First-principles data

pristine amorphous Al2O3 surface, one impact of a neutral 25 eV Ar atom, normal incidence, aimed 0.1 Å from the highest atom (O), path passing 0.10 Å from O at the top and 1.49 Å from Al 0.5 Å below the top, slab at 0 K, depth below the host's highest atom (negative above)
functional: r2SCAN molecular dynamics
remark: the total energy wasn't well conserved; one trajectory, not a mean; a learned potential made the glass
kinetic energy of the substrate at t = 1.2 fs: 0.00 eV
kinetic energy of the substrate at t = 7.1 fs: 0.00 eV
kinetic energy of the substrate at t = 13.1 fs: 0.08 eV
kinetic energy of the substrate at t = 19.8 fs: 3.30 eV
kinetic energy of the substrate at t = 21.4 fs: 5.51 eV
kinetic energy of the substrate at t = 31.9 fs: 14.17 eV

non-crystalline In-Zn oxide of metal composition In:Zn = 1:1, In atom (bonded to 6 O; 2.70 Å from the defect) at interstitial H (charge +1; as a hydroxyl; nearest metals Zn at 2.2 Å, In at 2.6 Å, In at 2.7 Å, In at 2.7 Å and In at 2.9 Å)
functional: LAK on r2SCAN geometries
remark: such values missed their lab check, which had only other elements; a learned potential made the glass
¹¹⁵In C_Q: 168 MHz

clean Mo(110) surface, band of the C-N stretch of NH bonded to C and two Mo (mixed with the bend of CH bonded to two C and two Mo; one mode per cell) at the reacting site after the step aniline → NHPh* + H* (aniline dissociates at a bond to H), 1.1 nm² supercell
functional: rev-vdW-DF2
remark: such values missed their lab check in r2SCAN+rVV10; the product may have lower forms
harmonic normal-mode frequency: 1174 cm⁻¹

a-Si2N2O slab carrying 1.7 NH2, 3.4 OH and 3.4 NH per nm² of surface, etch step (*N)(*O)2Si(OH) + H2O(g) → (*O)2Si(OH)2 + *NH (H2O breaking the Si-N back bond, with a neighbouring group of the surface as the proton's relay), Si center with bond distances of 1.62, 1.63 and 1.63 Å to O and 1.71 Å to N before reaction, 1.71 Å bond cleaved, 1.18 nm² simulation cell
functional: HSE06-D3(BJ)//r2SCAN+rVV10
remark: its edge-sharing tetrahedra may be unusually reactive; one patch of a glass that a learned potential made; one site of one small amorphous model; the surface is metastable, as it has a lower form
theoretical bandgap of the thin slab with surface states in the adsorbed-product configuration: 5.27 eV